r2SCAN+U gives Cs2FeTiO4 (C2) an E_form of -2.2 eV per atom.

r2SCAN+U gives monoclinic Cs3Cr2Cl7F2 (Cm, monoclinic) an E_form of -2.1 eV per atom.

r2SCAN+U gives monoclinic Na3MnF6 (sodium hexafluoromanganate(III)) (P21/c, monoclinic) an E_form of -3.0 eV per atom.

r2SCAN predicts that triclinic Cu3GeO5 (P-1, triclinic) has an E_form of -1.0 eV per atom.

rev-vdW-DF2 predicts that tetragonal MgTe2 (magnesium ditelluride) (P-421m, tetragonal) has an E_form of -0.5 eV per atom.

r2SCAN predicts that orthorhombic Ru2CuAu (Pmm2, orthorhombic) has an E_form of 0.3 eV per atom.

r2SCAN+D3 predicts that rhombohedral ZnSc2SeS3 (R-3m, rhombohedral) has an E_form of -1.8 eV per atom.

r2SCAN gives tetragonal CaBi2F8 (I4/mmm, tetragonal) an E_form of -3.0 eV per atom.

r2SCAN+rVV10 predicts that orthorhombic Na2BeS2 (Ibam, orthorhombic) has an E_form of -1.3 eV per atom.

r2SCAN+rVV10 gives monoclinic Ba5PbP2 (C2/c, monoclinic) (no spin) an E_form of -1.1 eV per atom.

r2SCAN+U gives Ba2MnFeO6 (C2) an E_form of -2.3 eV per atom.

r2SCAN+rVV10 gives orthorhombic MnSbO4 (Cmmm, orthorhombic) an E_form of -1.9 eV per atom.

PBE gives UTeSe (P4/nmm) an E_form of -0.8 eV per atom.

PBE predicts that K2PdO3 (C2/m) has an E_form of -0.9 eV per atom.

r2SCAN predicts that tetragonal LuMn4Si2H2 (P42/mnm, tetragonal) has an E_form of -0.4 eV per atom.

r2SCAN+rVV10 predicts that CdFeIn2Cl4 (I-4) has an E_form of -0.8 eV per atom.

Experiment gives FeCO3 (siderite, R-3c) a formation enthalpy of -740.57 kJ/mol (298 K). r2SCAN+U predicts that FeCO3 (C2/c) has an E_form of -1.6 eV per atom.

r2SCAN+rVV10 gives tetragonal RbMn2TcN4 (I-42m, tetragonal) an E_form of -0.3 eV per atom.

PBE gives monoclinic V2Ni7Rh (Pm, monoclinic) an E_form of -0.2 eV per atom.

PBE0 predicts that orthorhombic RbLiSO4 (lithium rubidium sulfate) (Pna21, orthorhombic) has an E_form of -2.0 eV per atom.

r2SCAN gives rhombohedral Ba3Si8 (R32, rhombohedral) an E_form of -0.2 eV per atom.

r2SCAN predicts that hexagonal ThGeO4 (thorium germanate) (P6222, hexagonal) has an E_form of -2.9 eV per atom.

r2SCAN gives KNbWO6 (P41) an E_form of -2.6 eV per atom.

r2SCAN gives monoclinic Ag4NiFe3O8 (C2/m, monoclinic) an E_form of -1.0 eV per atom.

r2SCAN+rVV10 gives tetragonal RaPdF4 (P42/mmc, tetragonal) an E_form of -2.7 eV per atom.

r2SCAN+U+rVV10 predicts that tetragonal spinel CoV2O4 has an E_form of -2.2 eV per atom.

r2SCAN predicts that monoclinic LaAuO3 (C2/m, monoclinic) has an E_form of -2.1 eV per atom.

r2SCAN predicts that tetragonal Tl(PF6)Ar2 (P4/mbm, tetragonal) has an E_form of -2.1 eV per atom.

r2SCAN predicts that tetragonal UPt2Ge2 (P4/nmm, tetragonal) has an E_form of -0.8 eV per atom.

r2SCAN+U predicts that monoclinic RbMnF4 (P21/c, monoclinic) has an E_form of -3.0 eV per atom.

PBE predicts that cubic Laves phase GdAl2 has an E_form of -0.5 eV per atom.

r2SCAN+rVV10 gives Co2S2BrCl (Pmm2) an E_form of -0.6 eV per atom.